First-principles data

compound & space group & method & result \\
\hline
AgAu₄Y₅ & #123 & r²SCAN & width of hyperbolic range 0.00 eV; mean interband ε2 from 800 to 2500 nm 28 \\
KMoNbO₆ & #143 & r²SCAN & volume 15.6 Å³/atom \\
C12H12CuN2O8 & P-1 & r2SCAN+rVV10 & magnetic moment 0.03 μB/atom \\
Au₂Gd & #139 & r²SCAN & mean Bader charge (Gd) 1.68 e; mean Bader charge (Au) -0.84 e \\
Sr2MgGa3Sn4 & P-4m2 & r²SCAN & field gradient Vzz (Sr) -0.09 ×10²¹ V/m²; field gradient's asymmetry (Sr) 0.09; quadrupole coupling size (Sr) 0.665 MHz; highest NQR line (Sr) 0.111 MHz; field gradient Vzz (Mg) -0.39 ×10²¹ V/m²; field gradient's asymmetry (Mg) 0.00 \\
NaAu3TiSe4 & P-43m & HSE & calculated least direct gap 1.51 eV; calculated band gap with spin-orbit coupling 0.98 eV; calculated least direct gap with spin-orbit coupling 1.33 eV \\
CsFSe₂Zr & #11 & r2SCAN+rVV10 & hole mass (along b) 0.18 m_e; hole mass (along c) 3.2 m_e \\
Ag₃S₄Si & #31 & r²SCAN & resistivity times mean free path along worst axis 68.5 ×10⁻¹⁶ Ω m² \\